DFT results

MACE-MPA-0 (machine-learned potential) run on Sc₃As₂S in #164 finished: wavenumber of the lowest-lying optical phonon at the Brillouin zone centre (negative if imaginary) = 112.8 cm⁻¹